compound & space group & case & functional & mean distance to the nearest neighbour [Å] & distance between the film's outermost nuclei [Å] & shortest distance between two atoms [Å] \\
\hline
RbBiO2 & C2/c & (001) surface, 10.1 Å film & PBE & 2.275 & 7.927 & 2.014 \\